DFT results

We ran HSE06+D3 on monoclinic MoSbO₅ [Pc, no. 7] and found that its formation energy is -1.60 eV/atom.